Computed values

## Ti2Pt3Zn (space group C2/m, No. 12)
PBEsol results
net magnetic moment: 0.07 μB per atom

## Ca2AlSi (space group Amm2), (010) surface, 19.9 Å film
SG4 results
remark: doubtful: it includes the strain energy of another functional's geometry
surface energy: 0.99 J/m²

## Y2FeZnC (space group P4/mmm), neutral Y-on-Zn antisite, 30-atom cell, from the pure elements
PET-OMat-S (machine-learned potential) results
formation energy: 2.16 eV

## W2N3 (space group P6_3/mmc, No. 194), substitutional As impurity at the N site (3-fold site), 1 in 24
rVV10 results
substitution energy: -0.20 eV

## GaAlNP (space group Cm), Te substituting for P (site 2 of 3), 1 in 9
SOGGA11 results
remark: doubtful: it includes the strain energy of another functional's geometry
substitution energy: 1.97 eV

## Cd5ZnS6 (space group Pm), neutral S vacancy (site 2 of 6), 24-atom cell
DD-RSH-CAM results
calculated widest gap near the Fermi level: 2.736 eV
calculated gap between filled and empty levels: 2.736 eV

## Ge3Bi2S6 (space group Cm, No. 8), substitutional Cl impurity at the S site (site 3 of 6), 1 in 18
HSE06 results
remark: doubtful: it includes the strain energy of another functional's geometry
substitution energy: -0.23 eV

## ZrO2 (space group P42/nmc), Gd substituting for Zr, 1 in 8
SevenNet-l3i5 (machine-learned potential) results
substitution energy: 1.90 eV

## Mg5ZnO6 (space group P-3m1, No. 164)
HSE06 results
calculated widest gap near the Fermi level: 5.344 eV
calculated gap between filled and empty levels: 5.344 eV

## Ti7Co6 (space group R-3m)
PBEsol results
volume: 12.9 Å³ per atom

## LaNiSiN (space group P4/nmm), (100) surface, 9.5 Å film
optB86b-vdW results
calculated band gap: 0.00 eV

## ordered Hg0.125Zn0.875Se0.125Te0.875 (space group Pm, No. 6), substitutional Bi impurity at the Te site (site 3 of 7), 1 in 14
HSE06 results
remark: doubtful
calculated widest gap near the Fermi level: 0.829 eV
net spin moment of the cell: 0.000 μB
largest spin moment on one atom: 0.000 μB

## alpha-Ta2C (space group P-3m1)
SG4 results
density of states within about 0.4 eV of the Fermi level: 0.264 states/eV per atom

## Au2In (space group I4/mmm), Cu substituting for Au, 1 in 18
SevenNet-0 (machine-learned potential) results
substitution energy: 0.31 eV

## Mg2SiO4 (space group P-3m1, No. 164), substitutional Re impurity at the Mg site (site 1 of 2), 1 in 8
r2SCAN results
lattice constant a: 5.974 Å
lattice constant c: 4.752 Å
mean distance from the doped site to its 6 nearest neighbours: 2.221 Å
change in volume per atom: 1.198 %

## Ta8Nb (space group I4/mmm, No. 139)
HSE06 results
density of states within about 0.2 eV of the Fermi level: 1.108 states/eV per atom